{"compound": "Fe3Al2Ge", "space_group": "P63/mmc", "method": "r2SCAN meta-GGA", "spectral reflectance R(λ) at 450 nm [%]": 53, "spectral reflectance R(λ) at 550 nm [%]": 52, "spectral reflectance R(λ) at 633 nm [%]": 49, "spectral reflectance R(λ) at 650 nm [%]": 49}
{"compound": "CsNa₂PSe₄", "space_group": "I-42m", "method": "r²SCAN+rVV10 shifted to the HSE06 gap", "ordinary index no at 589 nm (E ⊥ c)": 2.16, "refractive index for 589 nm light polarised parallel to the c-axis": 2.13}
{"compound": "Sr₂Rh₃PtSb₄", "space_group": "P-4m2", "method": "r2SCAN meta-GGA", "imaginary part of the interband dielectric function at 3 eV": 6.4, "imaginary part of the interband dielectric function at 5 eV": 7.1}
{"compound": "Li₂La₂O₂TeSe", "space_group": "P4mm", "method": "r2SCAN meta-GGA", "Bader volume averaged over Li sites [Å^3]": 3.7, "Bader volume averaged over La sites [Å^3]": 20.3, "Bader volume averaged over O sites [Å^3]": 13.7, "Bader volume averaged over Te sites [Å^3]": 47.1, "Bader volume averaged over Se sites [Å^3]": 40.3}
{"compound": "LaCuSn₂", "space_group": "Cmcm", "method": "r2SCAN meta-GGA", "DOS at EF with SOC [per eV per atom]": 0.25}
{"compound": "Rb₂SrCaAs₂", "space_group": "P-4m2", "method": "HSE06 hybrid DFT", "calculated smallest direct gap [eV]": 1.94, "calculated band gap including spin-orbit coupling [eV]": 1.77}
{"compound": "PuTeBr", "space_group": "Cmcm", "method": "r²SCAN+rVV10", "calculated band gap Eg [eV]": 0.54}
{"compound": "La₄AgSiN", "space_group": "Cmcm", "method": "r2SCAN meta-GGA", "La 5d projected DOS at the Fermi level (states/eV per La atom)": 0.20, "La 4f projected DOS at the Fermi level (states/eV per La atom)": 0.016, "Ag 4d projected DOS at the Fermi level (states/eV per Ag atom)": 0.017, "Si 3p projected DOS at the Fermi level (states/eV per Si atom)": 0.018, "N 2p projected DOS at the Fermi level (states/eV per N atom)": 0.017}